With PBEsol+DMFT, we obtain for orthorhombic ordered Zr0.5Ti0.5WN [Amm2] a maximum dynamically screened moment of a d shell in the paramagnetic state of 0.101 μB, a highest instantaneous on-site magnetic moment of the d electrons of 1.494 μB and a quasiparticle mass renormalisation of 1.039. Calculations on monoclinic MoP2 [C2/m] with PBEsol+DMFT yield a maximum dynamically screened moment of a d shell in the paramagnetic state of 0.055 μB, a highest instantaneous on-site magnetic moment of the d electrons of 1.713 μB and a quasiparticle mass renormalisation of 1.058. Calculations on orthorhombic SrCuO2 (-1% equibiaxial strain in (010)) with PBEsol+DMFT yield a maximum dynamically screened moment of a d shell in the paramagnetic state of 0.794 μB and a highest instantaneous on-site magnetic moment of the d electrons of 0.922 μB. Calculations on tetragonal Zr2Ti2PbSn [I4mm] with PBEsol+DMFT yield a maximum dynamically screened moment of a d shell in the paramagnetic state of 0.481 μB, a highest instantaneous on-site magnetic moment of the d electrons of 1.711 μB and a quasiparticle mass renormalisation of 1.391. With PBEsol+DMFT, we obtain for orthorhombic Ti6HfNb2In3 [Cmmm] a maximum dynamically screened moment of a d shell in the paramagnetic state of 0.196 μB, a highest instantaneous on-site magnetic moment of the d electrons of 1.745 μB and a quasiparticle mass renormalisation of 1.174. Calculations on MoPt2Ag [P4/mmm] with PBEsol+DMFT yield a maximum dynamically screened moment of a d shell in the paramagnetic state of 0.129 μB, a highest instantaneous on-site magnetic moment of the d electrons of 1.775 μB and a quasiparticle mass renormalisation of 1.067. With PBEsol+DMFT, we obtain for cubic PdZnAs [F-43m] a maximum dynamically screened moment of a d shell in the paramagnetic state of 0.009 μB, a highest instantaneous on-site magnetic moment of the d electrons of 0.711 μB and a quasiparticle mass renormalisation of 1.011. With PBEsol+DMFT, we obtain for InVO4 [Cmcm] (-1.5% biaxial strain in the (100) plane) a maximum dynamically screened moment of a d shell in the paramagnetic state of 0.000 μB and a highest instantaneous on-site magnetic moment of the d electrons of 1.478 μB. With PBEsol+DMFT, we obtain for orthorhombic YRh2B2 [Fddd] a maximum dynamically screened moment of a d shell in the paramagnetic state of 0.028 μB, a highest instantaneous on-site magnetic moment of the d electrons of 1.250 μB and a quasiparticle mass renormalisation of 1.032. With PBEsol+DMFT, we obtain for orthorhombic ScTiIr2 [Cmmm] a maximum dynamically screened moment of a d shell in the paramagnetic state of 0.130 μB, a highest instantaneous on-site magnetic moment of the d electrons of 1.560 μB and a quasiparticle mass renormalisation of 1.097. Calculations on NiCo3GeSi3 [R3] with PBEsol+DMFT yield a maximum dynamically screened moment of a d shell in the paramagnetic state of 0.080 μB, a highest instantaneous on-site magnetic moment of the d electrons of 1.326 μB and a quasiparticle mass renormalisation of 1.228. With PBEsol+DMFT, we obtain for monoclinic CoCu4 [C2/m] a maximum dynamically screened moment of a d shell in the paramagnetic state of 0.917 μB, a highest instantaneous on-site magnetic moment of the d electrons of 1.623 μB and a quasiparticle mass renormalisation of 2.390. With PBEsol+DMFT, we obtain for ZnNi2Ga [Fm-3m] a maximum dynamically screened moment of a d shell in the paramagnetic state of 0.064 μB, a highest instantaneous on-site magnetic moment of the d electrons of 0.939 μB and a quasiparticle mass renormalisation of 1.268. Calculations on tetragonal Ni2AgGa [I4/mmm] with PBEsol+DMFT yield a maximum dynamically screened moment of a d shell in the paramagnetic state of 0.048 μB, a highest instantaneous on-site magnetic moment of the d electrons of 0.978 μB and a quasiparticle mass renormalisation of 1.388. With PBEsol+DMFT, we obtain for hexagonal CrN2 [P-6m2] a maximum dynamically screened moment of a d shell in the paramagnetic state of 0.000 μB and a highest instantaneous on-site magnetic moment of the d electrons of 1.815 μB. Calculations on orthorhombic V5Fe [Cmmm] with PBEsol+DMFT yield a maximum dynamically screened moment of a d shell in the paramagnetic state of 0.234 μB, a highest instantaneous on-site magnetic moment of the d electrons of 1.889 μB and a quasiparticle mass renormalisation of 1.291. Calculations on monoclinic Ta2CrMnCo2 [C2/m] with PBEsol+DMFT yield a maximum dynamically screened moment of a d shell in the paramagnetic state of 0.508 μB, a highest instantaneous on-site magnetic moment of the d electrons of 2.053 μB and a quasiparticle mass renormalisation of 1.380. With PBEsol+DMFT, we obtain for NaLa2RuO6 [C2/m] (remark: not the ground state) a maximum dynamically screened moment of a d shell in the paramagnetic state of 2.348 μB and a highest instantaneous on-site magnetic moment of the d electrons of 2.663 μB. Calculations on monoclinic La2Co2RhNi [C2/m] with PBEsol+DMFT yield a maximum dynamically screened moment of a d shell in the paramagnetic state of 0.463 μB, a highest instantaneous on-site magnetic moment of the d electrons of 1.524 μB and a quasiparticle mass renormalisation of 1.668. Calculations on tetragonal KCo2P2 [I4/mmm] with PBEsol+DMFT yield a maximum dynamically screened moment of a d shell in the paramagnetic state of 0.083 μB, a highest instantaneous on-site magnetic moment of the d electrons of 1.391 μB and a quasiparticle mass renormalisation of 1.207. Calculations on tetragonal Zr2TiGa [P4/mmm] with PBEsol+DMFT yield a maximum dynamically screened moment of a d shell in the paramagnetic state of 0.252 μB, a highest instantaneous on-site magnetic moment of the d electrons of 1.661 μB and a quasiparticle mass renormalisation of 1.116. With PBEsol+DMFT, we obtain for orthorhombic ZrPdAl [Imma] a maximum dynamically screened moment of a d shell in the paramagnetic state of 0.024 μB, a highest instantaneous on-site magnetic moment of the d electrons of 0.783 μB and a quasiparticle mass renormalisation of 1.006. Calculations on rhombohedral CoCr2SnO6 [R3] with PBEsol+DMFT yield a maximum dynamically screened moment of a d shell in the paramagnetic state of 2.928 μB and a highest instantaneous on-site magnetic moment of the d electrons of 3.060 μB. Calculations on TaRh3 [P63/mmc] with PBEsol+DMFT yield a maximum dynamically screened moment of a d shell in the paramagnetic state of 0.082 μB, a highest instantaneous on-site magnetic moment of the d electrons of 1.262 μB and a quasiparticle mass renormalisation of 1.127.